Computed values

## germanium in No. 227, Cu interstitial at the 30° Shockley partial dislocation, Burgers vector 1/6⟨112⟩, line along ⟨110⟩, glide plane (111), core structure: glide set, with its core atoms paired along the line, one defect per 16.1 Å of line
r2SCAN meta-GGA results
d_min(Cu–X) in bulk, X = any neighboring atom, charge state +1: 2.45 Å
Löwdin atomic charge on Cu in the bulk (q = +1): 0.83 e

## CHCH2OH(a) → CCH2OH(a) + H(a) on the Ru(0001) facet
r2SCAN+rVV10//rev-vdW-DF2 results
remark: the same calculation in rev-vdW-DF2 missed its lab check
forward activation barrier from the adsorbed reactant: 0.19 eV